Computed values

When NaMgP (P4/nmm) is calculated with r²SCAN, the stiffness coefficient c11 is 93.3 GPa, the stiffness coefficient c12 is 4.9 GPa, the stiffness coefficient c13 is 23.3 GPa, the stiffness coefficient c33 is 76.1 GPa, the stiffness coefficient c44 is 17.7 GPa and the stiffness coefficient c66 is 26.1 GPa. When ZrCoAs (Pnma) is calculated with r²SCAN, the stiffness coefficient c44 is 102 GPa, the stiffness coefficient c55 is 102 GPa and the stiffness coefficient c66 is 115 GPa. When HgZnS2 (Pmc2_1) is calculated with r²SCAN, the stiffness coefficient c44 is 20.1 GPa, the stiffness coefficient c55 is 19.4 GPa and the stiffness coefficient c66 is 20.2 GPa. We ran r²SCAN on Sr2CaGa4 (Immm) and found that its stiffness coefficient c44 is 21.8 GPa, its stiffness coefficient c55 is 26.4 GPa and its stiffness coefficient c66 is 28.5 GPa.